At the r²SCAN+SOC level, Zn3Hg2S5 [Imm2] shows a directional harmonic mean hole mass ⟨1/mh*⟩⁻¹ of 0.680 m_0.

At the HSE level, Mg4ZrTi3O12 [P-1] (remark: doubtful: the cell and its end members may not have kept one structure) shows an energy relative to the composition-weighted average of MgTiO3 and MgZrO3 in their Pnma forms of 10.49 meV/atom.